Calculated properties

monoclinic Ba6Bi3IBr2 (C2/m, #12); ωB97X; computed lowest direct bandgap: 5.080 eV
trigonal Ca2FeO3 (P-3m1, #164); r2SCAN; crystallographic density Dx: 4.156 g/cc; average distance from each atom to its closest neighbor: 2.282 Å; unit-cell parameter a: 3.293 Å; lattice parameter c: 7.830 Å; ⟨dNN⟩ (Fe site, 6-fold coordination): 2.206 Å
cubic AgCoZnGa (F-43m, #216); HSE03; total magnetic moment per atom: 0.45 Bohr magnetons per atom
monoclinic Sc4GeO8 (C2/m, #12); HSE06; computed lowest direct bandgap: 5.386 eV
cubic BaCaScTaO6 (F-43m, #216); r2SCAN; one-third of the trace of the high-frequency dielectric tensor: 4.433; mean long-wavelength refractive index: 2.105; refractive index difference ne − no: 0.000
MgCN2 (P63/mmc), -1.2% uniaxial strain along [1-100]; r2SCAN; atomic volume: 10.7 Å3/atom
monoclinic GeAlGaO4 (Cc, #9); r2SCAN+rVV10; formation energy per atom: -2.22 eV per atom
tetragonal TaRhNi2 (P4/mmm, #123); SevenNet-l3i5 (machine-learned potential); bulk modulus K: 238 GPa
rhombohedral Co4AsP3SeS3 (R3, #146); PET-OMat-S (machine-learned potential); elastic modulus C44: 113.1 GPa; highest Gamma-point phonon wavenumber of the calculated cell: 421.4 cm-1; mixing enthalpy with respect to R3 Co4P4SeS3 and R3 Co4As4SeS3: 20.50 meV atom⁻¹; νH: 0.207; longitudinal wave velocity of the polycrystalline aggregate: 6.882 km/s; polycrystalline shear wave velocity: 4.181 km/s
trigonal Sn2SSeTe2 (P3m1, #156); LDA (VWN); mean density of states in a window of roughly ±0.2 eV centred on EF: 0.481 states/eV per atom
tetragonal CdIn2SiN4 (I-42m, #121); r2SCAN; lowest optical-branch frequency at the BZ center (negative for an imaginary mode): 121.7 cm-1
tetragonal Sc3AlN4 (I4/mmm, #139), -0.5% (001) biaxial strain; HSEsol; computed lowest direct bandgap: 1.305 eV
tetragonal LuTiSi (P4/nmm, #129); r2SCAN; ab-plane electron-phonon resistivity at room temperature: 37.56 μΩ cm; phonon resistivity ρph parallel to c at room temperature: 74.29 μΩ cm; total EPC strength λ: 0.286; mean free path le of conduction electrons at room temperature: 4.628 nm
hexagonal Ga2Sb (P63/mmc, #194); r2SCAN; unit-cell parameter a: 5.031 Å; lattice parameter c: 6.013 Å; crystallographic density Dx: 6.581 g/cc; average distance from each atom to its closest neighbor: 2.939 Å; shortest Ga nearest-neighbour distance: 2.905 Å; largest Ga–ligand distance in the first coordination shell: 3.271 Å
2H-SnS2 (P-3m1, #164); rev-vdW-DF2; atomic volume: 23.0 Å3/atom
rock-salt SrO (Fm-3m, #225), shear strain of +1.2% between the [001] and [110] directions; sX-LDA; computed bandgap: 4.44 eV [measured: unstrained SrO (Fm-3m): band gap = 5.7 eV]